Computed values

## MgHf2O5 in Cmcm
PET-OMat-S+D3(BJ) (machine-learned potential) results
bulk modulus B0: 156 GPa

## Mg2AlSn in I4/mmm
HSE06 results
bulk modulus B0: 51 GPa

## Hf2N2Se in Immm
PBEsol results
bulk modulus B0: 137 GPa

## Hf2TiMoN4 in P2/m
PBEsol results
bulk modulus B0: 297 GPa